Calculated properties

Calculations on a neutral Si-on-Ge antisite in Sn2GeSi (P-4m2, no. 115) ((001) biaxial strain ε = +0.5%, 32-atom cell, relative to the pure elements) with PBEsol yield a defect formation enthalpy ΔHf of 0.2 eV.

With PBEsol, we obtain for the neutral Ta self-interstitial in Hf2ZrTaO8 (Amm2, no. 38) (24-atom supercell) a maximum atomic displacement in the host lattice of 0.337 Å.

With PBE, we obtain for a neutral Ge-on-Se antisite (next to 3 Sb) in a sheet of GeSb2Se2Te2 (28-atom supercell) (remark: doubtful) an E_vac − EF of 5.6 eV.

With r2SCAN, we obtain for a neutral S vacancy in ZrSSe (Imma) (24-atom cell, from the pure elements) a defect formation enthalpy ΔHf of 3.4 eV.